Within DD-PBE0 on HSE06 geometries, the complex formed by a nitrogen-site vacancy and an aluminum-site vacancy (VN–VAl) in 2H-aluminum nitride (charge +1, spin 1/2, about C1 symmetry) is found to have a total net spin on aluminum atoms of 0.01 electrons and a total net spin on nitrogen atoms of 0.99 electrons. the reaction HMe-amd* → Me-amd* + H* on Al/Sc-terminated Al3Sc(111) (HMe-amd: N,N'-dimethylacetamidine, Me-amd: N,N'-dimethylacetamidinate) was studied in RPBE//rev-vdW-DF2, where its Ea from the adsorbed reactant equals 0.44 eV and its Ea,app (from the gas-phase reactant) equals 0.21 eV. An In atom (neighbours O at 2.07, 2.07, 2.16, 2.19 and 2.37 Å; nearest metal In at 3.31 Å; 2.62 Å from the defect) at an O vacancy (charge +1; the missing O was bonded to 4 In; nearest metals In at 2.1 Å, In at 2.2 Å, In at 2.6 Å, In at 2.6 Å and In at 3.7 Å) in amorphous InGaZnO_x (In/Ga/Zn molar ratio 3/1/1) was studied in HSE06 on r2SCAN geometries (remark: not checked against measurements; a learned potential made the glass; it may ionize in a larger cell; this method's Ga and In couplings were 30 to 70% too small in two measured radicals; the isotropic part lacks core polarization; this form is never the stable one in HSE06), where its isotropic hyperfine interaction with the indium-115 nucleus equals 146 MHz, its ¹¹⁵In hyperfine interaction along the principal axis of weakest coupling equals 143 MHz, its intermediate-magnitude principal value of the ¹¹⁵In hyperfine tensor equals 144 MHz and its A_max(¹¹⁵In) (hyperfine principal value of largest magnitude) equals 151 MHz. An In atom (with a share of the trapped electrons; neighbours O at 2.12, 2.17, 2.17, 2.33 and 2.47 Å; nearest metal In at 3.16 Å; 2.07 Å from the defect) at an O vacancy (charge 0; the missing O was bonded to 3 In and 1 Zn; nearest metals In at 1.7 Å, In at 2.1 Å, Zn at 2.3 Å, In at 2.4 Å and Zn at 3.3 Å) in amorphous InGaZnO_x (In/Ga/Zn molar ratio 4/1/1) was studied in LAK on r2SCAN geometries (remark: such values missed their lab check, which had only other elements; a learned potential made the glass; it may ionize in a larger cell), where its ¹¹⁵In NMR quadrupolar coupling parameter C_Q equals 260 MHz and its ηQ equals 0.56. Within hybrid DFT (HSE06), Pt on Zr's site in monoclinic ZrO2 in P21/c (with the pure elements as reservoirs) (remark: a hybrid suits this metal reservoir poorly; not checked against measurements) is found to have a defect formation energy at mid-gap of 10.44 eV, a most stable charge state with the Fermi level at midgap of 0.00 e, a formation energy in the +2 charge state with the Fermi level at the valence band maximum of 9.46 eV, a formation energy in the +1 charge state with the Fermi level at the valence band maximum of 9.51 eV, a formation energy in the 0 charge state with the Fermi level at the valence band maximum of 10.44 eV and a formation energy in the -2 charge state with the Fermi level at the valence band maximum of 16.27 eV. The reaction [C4H7O2]* + Ru(EtCp)2 → EtCp* + [C4H7O2]Ru(EtCp) (Ru(EtCp)2 = bis(ethylcyclopentadienyl)ruthenium) at a full inhibitor layer of butanoic acid (bound by nPrCOOH + OH* → C4H7O2* + H2O; 3.4 per nm²), less one molecule per cell, on amorphous SiO₂ with 4.1 OH/nm² (1.45 nm² cell) was studied in ωB97M-V//r2SCAN+rVV10 (remark: not checked against measurements; one patch of a glass that a learned potential made; the slab has a lower form), where its energy of the adsorbed products relative to the separated reactants equals 1.99 eV and its overall reaction energy, separated reactants to separated products equals 2.83 eV. Within RPBE//rev-vdW-DF2, the surface reaction CHNH_ads → CNH_ads + H_ads on HfN(100), Hf/N termination (remark: not checked against measurements; the program warned about an electronic state) is found to have a reaction energy E_rxn, non-interacting separate adsorbates of 0.55 eV. Within DFT (r2SCAN), interstitial W in amorphous W₃₆Si₁₄N₅₀ (relaxed from the largest voids, mean over sites) (remark: not checked against measurements; a learned potential made the glass; the glass settled further at some sites) is found to have an insertion energy relative to bulk W of 0.37 eV. Within PW6B95-D3(BJ)//ωB97X-D3(BJ), a ligand-exchange intermediate for RhCl(CO)₂(g) + AlI₃(g) → RhI(CO)₂(g) + AlClI₂(g) (singlet, with both the old and the new bonds) (remark: not checked against measurements) is found to have an enthalpy at 298 K with respect to the infinitely separated reactants of -211.1 kJ mol⁻¹. Within scalar-relativistic ωB97M-V, an isolated pair of neutral As and Nb atoms (lowest electronic state found, relative to the separate atoms) (remark: not checked against measurements) is found to have an E_int at R = 1.3 Å of 43.66 eV, an E_int at R = 1.4 Å of 27.53 eV, an E_int at R = 1.5 Å of 16.96 eV, an E_int at R = 1.6 Å of 9.474 eV, an E_int at R = 1.8 Å of 1.247 eV and an E_int at R = 2 Å of -1.981 eV. Within DFT (r2SCAN), an In atom (bonded to 6 O at 2.05 to 2.60 Å) in amorphous ternary oxide containing indium and zinc in a mole ratio of 1 to 1 (defect-free, quenched sample 1) (remark: such values missed their lab check, which had only other elements; a learned potential made the glass; the sign means little, as η is near 1) is found to have a ¹¹⁵In NMR quadrupolar coupling parameter C_Q of 303 MHz and a ηQ of 0.91. An O atom (bonded to 1 Ga and 3 Zn; 3.37 Å from the defect) at an O vacancy holding two H (charge +2; as one H on metal and a hydroxyl; the missing O was bonded to 1 In, 1 Ga and 2 Zn; nearest metals In at 1.8 Å, Zn at 2.0 Å, Zn at 2.2 Å, Ga at 2.4 Å and Zn at 3.6 Å) in amorphous InGaZnO_x (In/Ga/Zn molar ratio 2/1/1) was studied in DFT (r2SCAN) (remark: such values missed their lab check; a learned potential made the glass), where its C_Q(¹⁷O) equals -2.34 MHz and its ηQ equals 0.37. Within LC-ωPBE-D3(BJ)/SMD//B3LYP-D4, the aqueous GeHF₂-SiH₃ + F⁻ reaction (Ge–Si cleavage, SiGe cluster model) (3 further explicit waters, etchant at 1 mol/L, associative path) (remark: this method missed its lab check; B3LYP-D4 and ωB97M-V disagree, so the saddle may be misplaced; ωB97M-V's barriers for Ge and SiGe are far above those from measured etch rates) is found to have a largest free energy barrier at 25 °C measured from the reactants or any preceding minimum of 165.5 kJ mol⁻¹ and a log10 of the Eyring rate constant per bond (s⁻¹) at 25 °C and 1 M etchant of -16.2. Within LC-ωPBE-D3(BJ)/SMD//B3LYP-D4, the aqueous oxidation of the Si-Si bond of SiH-Si across the dimer of a nine-atom cage cut from Si(100) and capped with H (a cluster model of silicon) by peracetic acid (3 further explicit waters, etchant at 1 mol/L, one-step oxidation) (remark: this method missed its lab check) is found to have a Gibbs free energy of the reactant complex relative to the separated reactants at 25 °C of 20.8 kJ mol⁻¹, a Gibbs energy of the transition state relative to the separated reactants (2 Si-O bonds form, Si-Si breaks, O-O breaks and 4 H transfers, 25 °C) of 129.5 kJ/mol and a relative Gibbs energy of the post-reaction complex (25 °C, separated reactants as zero) of -451.0 kJ mol⁻¹. Within r2SCAN ΔSCF, Ti on Si's site next to interstitial H in beta-Si3N4 in P63/m (charge -1, atom: Si with 4 N at 1.65 to 1.74 Å, 3.0 Å from the defect) (remark: such values missed their lab check; the frozen core may make Si's shifts 10 to 20% too large) is found to have a Si 2p core-level shift (CLS) referenced to the ideal bulk crystal of -1.00 eV, an initial-state component of the silicon 2p XPS chemical shift, referenced to the defect-free host of -0.95 eV and a final-state contribution to the Si 2p core-level shift relative to the perfect crystal of -0.05 eV. The reaction O-H* + Ru(tmm)(CO)3 → O-Ru(CO)3(tmm·H)* (Ru(tmm)(CO)3 = tricarbonyl(trimethylenemethane)ruthenium) at a full inhibitor layer of bis(dimethylamino)dimethylsilane (bound by SiMe2(NMe2)2 + H* → SiC4H12N* + C2H7N; 3.1 per nm²) on amorphous Ta2O5 with 4.7 OH per nm² (1.27 nm² cell) was studied in optB88-vdW//r2SCAN+rVV10 (remark: not checked against measurements; from a constrained structure, not a true saddle; one patch of a glass that a learned potential made; the slab has a lower form; the true top may be higher), where its apparent barrier (transition state vs. separated reactants) equals 2.03 eV, its activation barrier from the adsorbed state equals 2.61 eV and its ΔE‡ shift of the TS level by the inhibitor (inhibited − uninhibited, best site on each) equals 1.97 eV. The initial uptake of HfCl4 with no inhibitor on bare Cu(111) versus 4H-SiC(0001), with one OH on each top Si atom (precursor at 10 Pa) was studied in transition-state theory on rev-vdW-DF2//r2SCAN+rVV10 (no better than guessing on published processes) (remark: this method missed its lab check on sticking probabilities; first steps on ideal surfaces, not a film's selectivity; the limits are for a further step that takes 1 s or no time; this approach missed its lab check on selectivity), where its lower bound of log10 of the Cu(111)-to-hydroxylated-SiC uptake-rate ratio at 150 °C equals -8.8, its lower bound of log10 of the Cu(111)-to-hydroxylated-SiC uptake-rate ratio at 250 °C equals -10.1, its lower bound of log10 of the Cu(111)-to-hydroxylated-SiC uptake-rate ratio at 350 °C equals -10.6, its upper bound on log10 of the Cu(111):hydroxylated SiC uptake-rate ratio at 150 °C equals 0.0, its upper bound on log10 of the Cu(111):hydroxylated SiC uptake-rate ratio at 250 °C equals 0.1 and its upper bound on log10 of the Cu(111):hydroxylated SiC uptake-rate ratio at 350 °C equals 0.4. the reaction ring-C6* → chain-C6* on Si-terminated tetragonal WSi2(112) (chain-C6: a chain of bare carbon atoms, ring-C6: a ring of bare carbon atoms) was studied in harmonic transition-state theory on RPBE//rev-vdW-DF2 (remark: the surface itself rearranges; a pose that displaces a surface atom is lower), where its base-10 logarithm of the forward reaction rate constant in s⁻¹ at 200 °C equals 1.8, its base-10 logarithm of the forward reaction rate constant in s⁻¹ at 300 °C equals 3.8 and its base-10 logarithm of the forward reaction rate constant in s⁻¹ at 400 °C equals 5.3. a free-standing (100)-oriented anatase TiO₂ film (I41/amd, 8 cation layers thick) (2×1 cell, with 4 H2O taken up on each face per 72 Å² cell) was studied in one-shot HSE06 on r2SCAN+rVV10 orbitals and geometries (remark: not checked against measurements; sensitive to the arrangement of H; one-shot gaps come out too wide in this compound; the k-mesh can miss a band edge), where its electron affinity averaged over both surfaces equals 3.08 eV and its calculated band gap (counting any surface states) equals 4.3 eV. antipolar orthorhombic (Pbca) ZrO₂ doped with 3.12 cat.% Sr, charge-compensated by oxygen vacancies on 1.56% of the O sites (clamped to the polar phase's (001) plane at -2% biaxial strain, in its own lowest orientation, one quasi-random Zr31SrO63 cell) was studied in r2SCAN+rVV10 (remark: not checked against measurements), where its relative energy (polar Pca2_1 film = 0) equals -43.0 meV per formula unit. a pair of neutral K and Bi atoms in vacuum (lowest electronic state found, relative to the separate atoms) was studied in scalar-relativistic MP2 (remark: not checked against measurements; lacks spin-orbit coupling, which matters here), where its E_int at R = 3 Å equals -0.715 eV. Within r2SCAN+rVV10, the reaction ScCl2* + F* + SiCl4(g) → ScCl3* + SiFCl3(g) at a top Sc atom (originally bonded to 6 F) on hexacoordinate site on the (100) face of ScF₃ (1.62 nm² cell) (remark: not checked against measurements; a state may be metastable) is found to have a ΔE of ligand uptake of 0.06 eV. Within RPBE at r2SCAN's lattice, the complex formed by a hydrogen interstitial and a sulfur dopant on a carbon site (Hᵢ–S_C) in 4H-silicon carbide (4H polytype, charge +1, Cs symmetry, local vibrational mode: the 3rd highest of 3) is found to have a harmonic wavenumber of 1278 1/cm. The reaction Ge2H6(g) → Ge2H5* + H* (dissociative adsorption) at neighbouring atoms of two dimers in one row (bare Si and bare Si) on clean Si(001)-2x1 (2.36 nm² cell) was studied in transition-state theory on HSE06-D3(BJ)//r2SCAN+rVV10 (remark: r2SCAN+rVV10 missed its lab check on barriers), where its log10 of the surface reaction rate constant in s⁻¹, starting from the adsorbed state, at 1000 °C equals 10.8. Within TASK on r2SCAN geometries, the P63mc phase of ZnO incorporating 2.6×10²¹ F atoms per cm³ in place of 6.25% of its O atoms (periodic array of neutral dopants, at the undoped r2SCAN lattice, no spin-orbit coupling) (remark: the same calculation in HSE06 missed its lab check) is found to have a c-axis optical effective mass of the undoped host at the same electron density in the rigid-band approximation of 0.545 mₑ and a basal-plane (⊥ c) electron conductivity mass of the pristine host under equivalent rigid-band n-type doping of 0.567 mₑ. Within DFT (r2SCAN), a Ga atom (bonded to 5 O; to 6 O without the defect; 2.15 Å from the defect) at an O vacancy (charge +2; the missing O was bonded to 2 In, 1 Ga and 1 Zn; nearest metals In at 2.1 Å, Ga at 2.2 Å, Zn at 2.5 Å, Zn at 3.6 Å and In at 3.6 Å) in amorphous In-Ga-Zn oxide (In:Ga:Zn = 1:3:2) (remark: such values missed their lab check; a learned potential made the glass) is found to have a ⁷¹Ga quadrupolar coupling constant C_Q of 26.0 MHz and a ηQ of 0.21. Within transition-state theory on r2SCAN+rVV10, bis(dimethylamino)dimethylsilane adsorbed on bare Pt(111) (1.07 nm² cell, gas at 10 Pa) (remark: its electronic state is in doubt) is found to have a log10 θeq of the intact molecule at 250 °C, neglecting reactions of 0.0. Within DFT (r2SCAN), the Σ13 (320)[001] symmetric tilt grain boundary in fcc Ag (remark: not checked against measurements) is found to have a separation energy of 1.75 J m-2. The ligand transfer F* + GaCl3 → Cl* + GaFCl2, which hands Cl to a top Al atom (originally bonded to 5 F) on α-AlF₃(011̄2) at the pentacoordinated surface site (1.92 nm² cell) was studied in r2SCAN+rVV10 (remark: the ligand ends on another atom), where its ΔZPE of reaction (separated reactants → separated products) equals -0.01 eV. gaseous InCl2(NC4H8) (name: dichloro(pyrrolidino)indium) was studied in binary-encounter-Bethe (BEB) theory on Hartree-Fock orbitals with an ωB97M-V threshold (remark: not checked against measurements), where its electron collisional ionisation rate coefficient in a Maxwellian plasma with kT_e = 2 eV equals 4.7e-16 m³/s, its electron collisional ionisation rate coefficient in a Maxwellian plasma with kT_e = 3 eV equals 3.8e-15 m³/s, its electron collisional ionisation rate coefficient in a Maxwellian plasma with kT_e = 5 eV equals 2.6e-14 m³/s and its electron collisional ionisation rate coefficient in a Maxwellian plasma with kT_e = 10 eV equals 1.4e-13 m³/s. Within harmonic transition-state theory on rev-vdW-DF2, the reaction Ti(CH3CH(CH3)O)* → Ti(CH3C(CH3)O)* + H* on Al-terminated γ-TiAl(110) (remark: this method missed its lab check on barriers; the barrier may be too low, as DFT didn't follow the whole path) is found to have a base-10 logarithm of the forward reaction rate constant in s⁻¹ at 200 °C of 5.9, a base-10 logarithm of the forward reaction rate constant in s⁻¹ at 300 °C of 7.1, a base-10 logarithm of the forward reaction rate constant in s⁻¹ at 400 °C of 7.9 and a lg(k_rev/s⁻¹) at 300 °C, site-normalised, unit coverages of 6.7. Within r2SCAN+rVV10//rev-vdW-DF2, solid W(C4H6)(CO)4 (C4H6 has SMILES C=CC=C) (molecular crystal, space group P-1, 2 formula units per primitive cell, hypothetical packing copied from the Cr analogue) (remark: the same calculation in rev-vdW-DF2 missed its lab check on differences between like compounds; melting and decomposition are ignored) is found to have a log₁₀[p_vap(0 °C)/Pa] of -1.6, a log₁₀[p_vap(25 °C)/Pa] of -0.2, a log₁₀[p_vap(50 °C)/Pa] of 1.0, a log₁₀[p_vap(100 °C)/Pa] of 3.0 and a sublimation temperature at 1 Torr vapor pressure of 349 K.